First-principles data

## Sc3Ru2In3 (#189), cadmium substituting for indium (Cd(In)), 1 out of 9
vdW-DF-cx results
density of states N(E) averaged over approximately EF ± 0.4 eV: 0.706 states/eV per atom

## PbSnS2 (#164), (10-10) facet, 11.9 Å slab
HISS results
remark: doubtful: the cells may differ in a second way, such as a distortion that only some of them made, so their differences needn't come from the stated change
calculated minimum vertical band gap: 1.539 eV

## La6CSb2 (#225), (111) facet, 11.5 Å slab
PBEsol results
surface formation energy: 0.7 J m⁻²

## Pb4S3Se (#11), (010) facet, 10.5 Å slab
N12 results
electron affinity: 3.4 eV

## gunningite (H2ZnSO5)
DD-PBE0 results
calculated maximum bandgap in the neighbourhood of the Fermi energy: 8.773 eV
calculated energy of the lowest unoccupied state relative to the highest occupied state: 8.773 eV

## Sn2InSbSe5 (#36), two-dimensional crystal, 1-layer
rVV10 results
ionization potential: 5.0 eV

## MgSn3O4 (#12), two-dimensional crystal, 2-layer slab
r2SCAN+D3(BJ) results
ionization potential: 4.8 eV

## MgLa2Ni3Sb4 (#115)
r2SCAN+rVV10 results
density of states N(E) averaged over approximately EF ± 0.4 eV: 0.353 states/eV per atom

## SrSc2SnO6 (#146)
HSE06 results
average volume per atom: 13 Å³ per atom

## HfNb2WN2 (#99), neutral niobium vacancy defect (Vac(Nb)) (site 1 of 2), 24 atoms per supercell, pure elements as reference
PBEsol results
energy of formation: 2.4 eV

## MgSn5 (#189), (10-10) facet, 9.8 Å slab
rev-vdW-DF2 results
E_vac − EF: 4.0 eV

## Ge3Si (C2), Al substituting for Si (next to 3 Ge and 1 Si), 1 in 6
PET-OMat-S (machine-learned potential) results
ΔE_sub: 0.0 eV

## Zr2CoNiBi2 (#115)
HSE06 results
density of states N(E) averaged over approximately EF ± 0.4 eV: 0.332 states/eV per atom

## TaMoNiAl (#216), (110) facet, 4.3 Å slab
LDA results
density of states N(E) averaged over approximately EF ± 0.2 eV: 0.740 states/eV per atom

## K3Na2I5 (Immm), S substituting for I (next to 4 K and 2 Na), 1 in 15
PBEsol results
remark: doubtful: two programs disagree under PBEsol
largest on-site spin moment: 0.725 μ_B

## chalcopyrite ZnGeP2 (I-42d)
PBEsol results
elastic constant C44: 66.07 GPa
Poisson's ratio (Voigt–Reuss–Hill average): 0.245
longitudinal wave speed cL in a polycrystal: 6.000 km s⁻¹
transverse elastic wave velocity in the polycrystal: 3.489 km s⁻¹
Debye temperature derived from elastic moduli: 426.8 K
expt.: Debye temperature = 428 K (low-temperature limit, T to 0 K)

## AgCu2Al2 (#127), (101) facet, 10.3 Å slab
LDA results
remark: doubtful: it includes the strain energy of another functional's geometry
surface formation energy: 1.4 J m⁻²

## MgCd3Sn2O8 (#6), neutral interstitial oxygen (O(i)), 56-atom supercell
r2SCAN+D3(BJ) results
calculated maximum bandgap in the neighbourhood of the Fermi energy: 1.478 eV
calculated energy of the lowest unoccupied state relative to the highest occupied state: 1.478 eV

## Ca2HfPt4Ga3 (P-4m2), neutral C interstitial, 30-atom cell
r2SCAN results
density of states N(E) averaged over approximately EF ± 0.4 eV: 0.379 states/eV per atom

## L12 TiIr3, niobium substituting for titanium (Nb(Ti)), 1 out of 8
PBEsol results
ΔE_sub: 0.3 eV

## LuNi4Cd (#216), neutral nickel vacancy defect (Vac(Ni)), 24-atom supercell
PBEsol results
density of states N(E) averaged over approximately EF ± 0.4 eV: 0.916 states/eV per atom

## cesium silver bismuth chloride (Cs2AgBiCl6) (#87), (100) facet, 11.3 Å slab
PBEsol results
electron affinity: 4.2 eV

## B2 PdAl (Pm-3m)
r2SCAN+SOC results
density of states N(E) averaged over approximately EF ± 0.4 eV: 0.303 states/eV per atom

## InGa5Te3Se3, neutral selenium vacancy defect (Vac(Se)) (site 1 of 3) in a sheet, 36-atom supercell
PBEsol results
calculated maximum bandgap in the neighbourhood of the Fermi energy: 1.411 eV
calculated energy of the lowest unoccupied state relative to the highest occupied state: 1.411 eV

## NaIn2GaI4 (#10), neutral antisite sodium on the gallium sublattice (Na(Ga)), 32-atom supercell
vdW-DF-C09 results
calculated maximum bandgap in the neighbourhood of the Fermi energy: 1.659 eV
calculated energy of the lowest unoccupied state relative to the highest occupied state: 1.659 eV

## MgPbF6 (#148), (11-20) facet, 8.0 Å slab
r2SCAN+SOC results
electron affinity: 6.4 eV

## Mg3Zn4O7 (#146), neutral magnesium vacancy defect (Vac(Mg)), 28 atoms per supercell, pure elements as reference
PBEsol results
energy of formation: 8.3 eV

## HfTaSnSe6 (#8)
optB88-vdW results
density of states N(E) averaged over approximately EF ± 0.4 eV: 0.301 states/eV per atom

## BaCuGa3 (#107), (100) facet, 8.8 Å slab
r2SCAN-L results
remark: doubtful
density of states N(E) averaged over approximately EF ± 0.2 eV: 0.621 states/eV per atom

## Fe4Pt5Ni (P4/mmm)
PBEsol results
compression modulus: 235 GPa

## Ga2SeS (#166), neutral antisite gallium on the sulfur sublattice (Ga(S)), 32-atom supercell
r2SCAN results
remark: doubtful: the moment doesn't fit the electron count, so bands are partly filled on this k-mesh
net spin magnetisation per cell: 0.778 μ_B
largest on-site spin moment: 0.144 μ_B

## DyCd2 (#191), (11-20) facet, 4.9 Å slab
BEEF-vdW results
remark: doubtful
density of states N(E) averaged over approximately EF ± 0.2 eV: 2.753 states/eV per atom